Simulation summary

HSE06 gives orthorhombic BaRuF5 (P212121) a calculated band gap of 2.63 eV.

r²SCAN gives HfMoC2 (R3m) a shear elastic modulus of 201 GPa and a Young's modulus of 490 GPa.

r²SCAN+rVV10 predicts that NbVO4F2 (P1) has a formation energy per atom of -2.88 eV atom⁻¹.

r²SCAN+rVV10 gives Mo2SiO7 (P4/mbm) a volume per atom of 11.9 Å³ per atom.

r²SCAN+rVV10 predicts that tetragonal CoAgAs (I4/mmm) has a magnetic moment per atom of 0.00 Bohr magnetons per atom.

r²SCAN gives tetragonal Cs2AuBi (P42/m) a volume per atom of 45.5 Å³ per atom.

r²SCAN gives tetragonal CrRu4Ga3 (I4/mmm) a ρ of 10.27 g/cm3, an energy relative to competing phases of 2 meV per atom, an atomisation energy per atom of 4.92 eV atom⁻¹ and a total DOS at the Fermi energy of 0.82 per eV per atom.

r²SCAN gives orthorhombic Nb5Si2 (Fmmm) a volume per atom of 16.7 Å³ per atom.

r²SCAN gives monoclinic Ba3FeTiN4 (C2/m) a maximum local magnetic moment of 2.50 μB, a μ_0M_s of 0.00 T and a magnetic energy difference ΔE = E_other − E_FM (lowest-energy other order) of -423 meV per magnetic atom.

r²SCAN gives monoclinic Al3TcO6 (P2/c) a calculated min. direct gap of 0.29 eV.

r²SCAN+U predicts that monoclinic AuV3O6 (P2/m) has a volume per atom of 12.8 Å³ per atom.

r²SCAN predicts that V5B6 (Cmmm) has a shear elastic modulus of 249 GPa and a Young's modulus of 582 GPa.

r²SCAN gives orthorhombic SrCaMoTe4 (Cmme) a formation energy per atom of -1.08 eV atom⁻¹.

r²SCAN predicts that hexagonal V12Al3C8(0001) surface (P63/mcm) has a specific surface energy of 2.49 J/m2.

r²SCAN predicts that triclinic TlAgHg2Si2O2F12 (P1) has a magnetic moment per atom of 0.00 Bohr magnetons per atom.

PBEsol+DMFT at 600 K with a fixed double counting gives trigonal LiFeTe2 (P-3m1) (double counting: fixed, bands: pbesol, kelvin: 600) a magnetic-ion contribution to the states at the poorer edge of the DMFT gap (0 if there is no gap or a wide band sets it) of 0.00 % and a mean long-time local moment on iron in dynamical mean-field theory of 2.62 μB.